compound; theory; result
O_ads on Zr(0001) (O2 dose 30 L, dosing temperature 300 K); kinetic Monte Carlo on r2SCAN (VASP); oxygen coverage 0.50 ML
Cu Σ13(320) grain boundary; r2SCAN (our DFT code, on a learned potential's structure, mesh ang: 48); interfacial energy of the grain boundary 0.84 J m-2
Σ = 3 (111) boundary in molybdenum with the atom at its spacious site removed; r2SCAN (VASP, on a learned potential's structure, cutoff ev: 450, mesh ang: 32, semicore: True); segregation energy per point defect -3.01 eV
Si hopping along Si⁰-Si²⁺-O at a rough Si(001)/SiO2 interface (entry 30: Si-Si 2.35 Å, Si-O-Si 144°); HSE06 (CP2K, on a learned potential's structure); defect formation energy E_form, taking the atom in crystalline silicon as the reference 5.01 eV
O migration along Si³⁺–AlH–Ge (AlH substituting for O and Ge for Si³⁺) in model D of the Si(110)/SiO2 interface (crossing 22, Si–O–Si angle 145°); HSE06; final-state energy relative to the initial state of the hop 1.49 eV
O2/Ta(110) with 3/8 ML coadsorbed oxygen (beside the pair); r2SCAN (VASP); "O2 dissociation energy barrier ΔE‡ 0.00 eV; adsorption energy of dissociatively adsorbed O2 -10.01 eV; surface work function φ prior to O2 adsorption 4.56 eV"
O* on strained Rh(111) (ε = +1%); RPA (GPAW, free layers: 2, layers: 5); "O chemisorption energy at 1/4 ML -1.82 eV; adsorption energy E_ads of the O added between 1/4 and 1/2 ML -1.50 eV"
O2 on bare Rh_ML/Ir(111); HSE06 (VASP, layers: 4); "O2 dissociation energy barrier ΔE‡ 0.00 eV; adsorption energy of dissociatively adsorbed O2 -3.74 eV"
2-fold supercell of the (10-11) ruthenium grain boundary with carbon occupying interstice 3; HSE06 (our DFT code, on a learned potential's structure, coarse mesh); "segregation energy per point defect -0.31 eV; interfacial energy of the grain boundary 0.45 J m-2"
O/Sc/Sc/Hf(0001); RPA (GPAW); O chemisorption energy at 1/4 ML -6.22 eV
phosphorus impurity occupying silicon site 1 in plane 1, surrounded by 4 Si, at an amorphous Ti0.33Si0.67 contact on silicon (sample 3); HSE06 + SOC; "dopant segregation energy referenced to the bulk -0.79 eV; change in electron Schottky barrier height -0.376 eV"
As substituting for Ge in an amorphous Ti0.62(Si,Ge)0.38 contact film on Si0.5Ge0.5 (sample 1, site 7, 8 Ti and 1 Si neighbors); HSE06 + SOC; "dopant segregation energy referenced to the bulk -1.49 eV; change in electron Schottky barrier height 0.012 eV"
O2 on (0001)-oriented titanium with an oxygen adlayer of 1/4 monolayer; the mean of r2SCAN and BEEF-vdW; "O2 dissociation energy barrier ΔE‡ 0.00 eV; adsorption energy of dissociatively adsorbed O2 -11.25 eV; surface work function φ prior to O2 adsorption 4.37 eV"
a (10-13) grain boundary in Ru with O for its tight atom; r2SCAN (CP2K, on a learned potential's structure, mesh ang: 28, transmission mesh ang: 130); resistance-area product 0.596 fΩ m²
Si/amorphous Ti0.50Si0.50 interface (sample 10) with Sn in place of Si at site 2 of layer 1 (neighboring atoms: 2 Ti and 2 Si); HSE06 (our DFT code, unrelaxed, k points: 2, spin orbit: False); "dopant segregation energy referenced to the bulk -0.92 eV; change in electron Schottky barrier height -0.005 eV"
O* on Pt_ML/Ir/Pt(111); r2SCAN (our DFT code, four layers); "O chemisorption energy at 1/4 ML -1.07 eV; adsorption energy E_ads of the O added between 1/4 and 1/2 ML -0.67 eV"